First-principles data

| Crystal | Space group | Case | Functional | Remark | Result | experimental value |
|---|---|---|---|---|---|---|
| YP | F-43m | - | PET-MAD-S 1.6 (machine-learned potential) | - | modulus of rigidity (Hill average) 5.18 GPa; E_Hill 15.10 GPa; energy relative to the rock-salt phase 554.6 meV atom⁻¹; νH 0.456; polycrystalline P-wave velocity 4.487 km/s; polycrystalline transverse sound velocity 1.272 km/s | - |
| hafnium zirconium titanium sulfide HfZrTi2S8 | P3m1, trigonal | - | PET-MAD-S 1.6+D3(BJ) (machine-learned potential) | - | modulus of rigidity (Hill average) 26.85 GPa; E_Hill 66.17 GPa; elastic constant C11 139.5 GPa; elastic constant C12 27.07 GPa; elastic constant C13 11.76 GPa; elastic constant C33 46.09 GPa | - |
| CHfSnW | R3m, rhombohedral | - | MACE-MPA-0 (machine-learned potential) | - | modulus of rigidity (Hill average) 63.35 GPa; E_Hill 166.8 GPa; elastic constant C11 253.9 GPa; elastic constant C12 120.9 GPa; elastic constant C13 90.47 GPa; elastic constant C33 254.7 GPa | - |
| WC-type zirconium monosulfide | - | - | GGA-PBEsol | - | modulus of rigidity (Hill average) 94.55 GPa; E_Hill 235.4 GPa; elastic constant C11 230.0 GPa; elastic constant C12 98.01 GPa; elastic constant C13 110.6 GPa; elastic constant C33 301.5 GPa | - |
| Ge6PbSi5 | C2, monoclinic | - | PET-OMAD-S (machine-learned potential) | - | modulus of rigidity (Hill average) 36.00 GPa; E_Hill 91.80 GPa; νH 0.275; polycrystalline P-wave velocity 4.916 km/s; polycrystalline transverse sound velocity 2.738 km/s; θD^el 321.2 K | - |
| As2Ga4PSb | Pmm2, orthorhombic | - | GFN1-xTB (tight binding) | - | modulus of rigidity (Hill average) 27.03 GPa; E_Hill 70.51 GPa; νH 0.304; empirically estimated Vickers hardness 4.082 GPa; polycrystalline P-wave velocity 4.442 km/s; polycrystalline transverse sound velocity 2.357 km/s | - |
| hafnium vanadium niobium nitride Hf2VNb3N6 | P3m1, trigonal | - | MACE-MPA-0 (machine-learned potential) | - | modulus of rigidity (Hill average) 91.43 GPa; E_Hill 245.9 GPa; elastic constant C11 386.1 GPa; elastic constant C12 191.2 GPa; elastic constant C13 223.2 GPa; elastic constant C33 329.6 GPa | - |
| W4Ti intermetallic | R-3m, rhombohedral | - | PET-OMat-S (machine-learned potential) | - | modulus of rigidity (Hill average) 88.13 GPa; E_Hill 236.8 GPa; elastic constant C11 367.0 GPa; elastic constant C12 195.1 GPa; elastic constant C13 194.8 GPa; elastic constant C33 362.7 GPa | - |
| wurtzite gallium(III) antimonide | P63mc, hexagonal | P = 0.5 GPa | GGA-PBE | doubtful | modulus of rigidity (Hill average) 25.96 GPa; E_Hill 65.87 GPa; elastic constant C11 83.52 GPa; elastic constant C12 37.27 GPa; elastic constant C13 19.89 GPa; elastic constant C33 105.8 GPa | GaSb (F-43m) at ambient pressure: shear modulus 34 GPa (polycrystal, 298 K), Young's modulus 85 GPa (polycrystal, 298 K) |
| silver gallium aluminum sulfide Ag2GaAlS4 | Aem2, orthorhombic | - | GGA-PBEsol | - | modulus of rigidity (Hill average) 19.79 GPa; E_Hill 54.17 GPa; frequency of the highest optical mode at Γ in the computed cell 470.7 cm-1; relative energy vs. I-4 ordering 58.11 meV atom⁻¹ | - |
| HfTa2Nb2N5 | R-3m | - | PET-OMat-S (machine-learned potential) | - | modulus of rigidity (Hill average) 70.28 GPa; E_Hill 194.7 GPa; elastic constant C11 384.4 GPa; elastic constant C12 210.7 GPa; elastic constant C13 262.4 GPa; elastic constant C33 304.6 GPa | - |
| FeRhNi2 intermetallic | Pmm2, orthorhombic | - | MACE-MPA-0 (machine-learned potential) | - | modulus of rigidity (Hill average) 97.48 GPa; E_Hill 252.6 GPa; νH 0.296; polycrystalline P-wave velocity 5.976 km/s; polycrystalline transverse sound velocity 3.219 km/s; θD^el 464.9 K | - |
| L12 Au3Ni | Pm-3m, cubic | - | GGA-PBEsol | - | modulus of rigidity (Hill average) 30.84 GPa; E_Hill 87.58 GPa; elastic constant C11 205.4 GPa; elastic constant C12 171.3 GPa; elastic constant C44 45.81 GPa; νH 0.420 | - |
| MoWNi intermetallic | P3m1, trigonal | - | EAM (force field) | - | modulus of rigidity (Hill average) 39.71 GPa; E_Hill 107.6 GPa; elastic constant C11 200.6 GPa; elastic constant C12 97.31 GPa; elastic constant C13 75.19 GPa; elastic constant C33 218.4 GPa | - |
| O8SiSn2Ti | P-1, triclinic | - | MACE-MPA-0 (machine-learned potential) | - | modulus of rigidity (Hill average) 110.7 GPa; E_Hill 280.1 GPa; νH 0.265; polycrystalline P-wave velocity 7.840 km/s; polycrystalline transverse sound velocity 4.432 km/s; θD^el 663.1 K | - |
| BaF2I2Mg | Cm, monoclinic | - | PET-MAD-S 1.6 (machine-learned potential) | - | modulus of rigidity (Hill average) 10.95 GPa; E_Hill 29.12 GPa; νH 0.329; polycrystalline P-wave velocity 3.073 km/s; polycrystalline transverse sound velocity 1.551 km/s; θD^el 171.4 K | - |
| Sn3C2Ge | I-4m2 | - | PET-OMAD-S (machine-learned potential) | - | modulus of rigidity (Hill average) 46.04 GPa; E_Hill 118.5 GPa; elastic constant C11 145.3 GPa; elastic constant C12 61.16 GPa; elastic constant C13 70.54 GPa; elastic constant C33 137.8 GPa | - |
| PtPd5 intermetallic | Pmmm, orthorhombic | - | EAM (force field) | - | modulus of rigidity (Hill average) 57.27 GPa; E_Hill 157.7 GPa | - |
| ordered AlP0.5As0.5 | P3m1, trigonal | - | GGA-PBE | - | modulus of rigidity (Hill average) 41.96 GPa; E_Hill 106.0 GPa; elastic constant C11 136.5 GPa; elastic constant C12 50.36 GPa; elastic constant C13 35.77 GPa | - |
| germanium-III | - | - | GFN1-xTB (tight binding) | - | modulus of rigidity (Hill average) 38.20 GPa; E_Hill 94.24 GPa; E − E(P63/mmc) 145.6 meV atom⁻¹; νH 0.234; empirically estimated Vickers hardness 5.768 GPa | Ge (Fd-3m): shear modulus 54.8 GPa, Young's modulus 141 GPa (single crystal), Poisson's ratio 0.278 (close to -s12/s11, cube-axis value); Ge (diamond, Fd-3m): Knoop hardness 780 kgf/mm², or 7.65 GPa (300 K) |
| beryllium copper oxide BeCu3O4 | Cm, monoclinic | - | MACE-MPA-0 (machine-learned potential) | - | modulus of rigidity (Hill average) 34.96 GPa; E_Hill 96.81 GPa | - |
| Sc2GeSnO7 | Cm | - | MACE-MPA-0 (machine-learned potential) | - | modulus of rigidity (Hill average) 43.07 GPa; E_Hill 115.1 GPa; νH 0.336; polycrystalline P-wave velocity 6.368 km/s; polycrystalline transverse sound velocity 3.165 km/s; θD^el 440.8 K | - |
| LiNbO3 (lithium metaniobate) | P4mm, tetragonal | - | GGA-PBEsol | - | modulus of rigidity (Hill average) 62.24 GPa; E_Hill 159.4 GPa; elastic constant C11 291.1 GPa; elastic constant C12 46.12 GPa; elastic constant C13 74.88 GPa | LiNbO3 (R3c): Young's modulus 170 GPa; LiNbO3 (trigonal, R3c): shear modulus 66.2 GPa (single crystal, 293 K, Hill average of single-crystal constants, adiabatic, resonance) |
| zinc manganese telluride ZnMnTe2 | Pmmm, orthorhombic | - | PET-OMat-S (machine-learned potential) | - | modulus of rigidity (Hill average) 24.10 GPa; E_Hill 62.60 GPa; frequency of the highest optical mode at Γ in the computed cell 161.5 cm-1; νH 0.299; polycrystalline P-wave velocity 3.612 km/s; polycrystalline transverse sound velocity 1.935 km/s | - |
| Pd5CoSi2Ge | Pm | - | MACE-MPA-0 (machine-learned potential) | - | modulus of rigidity (Hill average) 53.91 GPa; E_Hill 146.0 GPa; νH 0.354; polycrystalline P-wave velocity 5.049 km/s; polycrystalline transverse sound velocity 2.400 km/s; θD^el 332.0 K | - |
| yttrium scandium aluminum nitride Y6ScAlN8 | C2/m, monoclinic | - | GGA-PBEsol | - | modulus of rigidity (Hill average) 115.1 GPa; E_Hill 284.2 GPa | - |
| CuScHfTiO6 | R3 | - | SevenNet-l3i5 (machine-learned potential) | - | modulus of rigidity (Hill average) 50.39 GPa; E_Hill 134.9 GPa; elastic constant C11 259.5 GPa; elastic constant C12 148.2 GPa; elastic constant C13 84.26 GPa; elastic constant C33 165.0 GPa | - |
| HfVRe intermetallic | Imma, orthorhombic | - | PET-MAD-S 1.6 (machine-learned potential) | - | modulus of rigidity (Hill average) 61.16 GPa; E_Hill 164.6 GPa; νH 0.346; polycrystalline P-wave velocity 4.318 km/s; polycrystalline transverse sound velocity 2.096 km/s; θD^el 275.3 K | - |
| ordered Cd0.5Zn0.5Te | Pmc21, orthorhombic | - | PET-MAD-S 1.6 (machine-learned potential) | - | modulus of rigidity (Hill average) 15.90 GPa; E_Hill 42.37 GPa; νH 0.333; polycrystalline P-wave velocity 3.344 km/s; polycrystalline transverse sound velocity 1.675 km/s; θD^el 176.7 K | - |
| As2B5P2Sb | Imm2, orthorhombic | - | SevenNet-l3i5+D3(BJ) (machine-learned potential) | - | modulus of rigidity (Hill average) 71.73 GPa; E_Hill 183.7 GPa; νH 0.281; empirically estimated Vickers hardness 10.83 GPa; polycrystalline P-wave velocity 6.995 km/s; polycrystalline transverse sound velocity 3.864 km/s | - |
| tantalum vanadium carbide Ta2VC3 | I4/mmm, tetragonal | - | PET-OMat-S (machine-learned potential) | - | modulus of rigidity (Hill average) 186.5 GPa; E_Hill 464.4 GPa; elastic constant C11 563.2 GPa; elastic constant C12 223.0 GPa; elastic constant C13 152.4 GPa; elastic constant C33 554.4 GPa | - |
| Bi4IO4P | C2/m, monoclinic | - | SevenNet-l3i5 (machine-learned potential) | - | modulus of rigidity (Hill average) 24.85 GPa; E_Hill 63.35 GPa | - |